Pd (111)/corundum-structured Al₂O₃ (011̄2); r2SCAN+rVV10; interfacial separation 2.07 angstrom
Mn₂MgSr₂As₂O₂ (#139); DFT-r2SCAN; average volume per atom 18 Å^3/atom